{"compound": "MoS10W4", "space_group": "R3m", "system": "neutral S vacancy (V(S)) (site 8 of 10), 45-atom cell", "method": "GFN1-xTB (tight binding)", "remark": "doubtful: it relaxed to a cell whose proportions differ from the given one's by over 8%", "calculated max. energy gap near EF [eV]": 0.661, "calculated energy gap between occupied and unoccupied states [eV]": 0.661}
{"compound": "HfSn6V6", "space_group": "P6/mmm", "system": "(10-11) surface plane, 8.3 Å film", "method": "DFT-HSE06", "work function [eV]": 4.4}